Task: estimate the HSE06 result for Ba3Ag2Sn2 [C2/m, monoclinic].
Answer: calculated bandgap energy 0.0 eV

Task: estimate the r2SCAN result for Sr2Pd4In3Ge [P-4m2].
Answer: interband imaginary permittivity ε″ at 0.5 eV 93, interband imaginary permittivity ε″ at 0.75 eV 58, interband imaginary permittivity ε″ at 1 eV 43, interband imaginary permittivity ε″ at 1.25 eV 27, interband imaginary permittivity ε″ at 1.5 eV 19 and interband imaginary permittivity ε″ at 2 eV 8.2